When monoclinic Ba2As3P3 [Cm] is calculated with PET-OMat-S (machine-learned potential), the average volume per atom is 27 Å³ per atom. We ran PET-OMat-S (machine-learned potential) on orthorhombic Ti3Pd2PtGe2Si [Amm2] and found that its average volume per atom is 16 Å³ per atom.